Simulation summary

Calculations on an unsaturated bond on a Ga atom bonded to three N atoms, close to the interface of Al2SiO5 on GaN(0001) (0.9 Å into the GaN from interface 1, the Ga face, (0001), of GaN against Al2SiO5, total charge 0, reaction: among the atoms of Ga• + H2, a step that breaks H-H and forms Ga-H) with r2SCAN+rVV10 (remark: one path at one site in one model; a more direct path may be much lower; not checked against measurements) yield an energy at the top of the minimum-energy path relative to the unreacted neutral dangling bond and isolated H2 of 1.53 eV.
With RPBE, we obtain for an unsaturated bond on a Ge atom bonded to three other Ge atoms, close to the interface of GeO2 on Ge(111) (1.0 Å into the Ge from interface 1, total charge 0, reaction: Ge• + H2 → Ge-H + H) (remark: one path at one site in one model; the released atom ends up bonded, not free; may include a change elsewhere in the stack; not checked against measurements) an energy at the top of the minimum-energy path relative to the unreacted neutral dangling bond and isolated H2 of 1.61 eV and an EFS relative to neutral DB + H2(g) of 0.88 eV.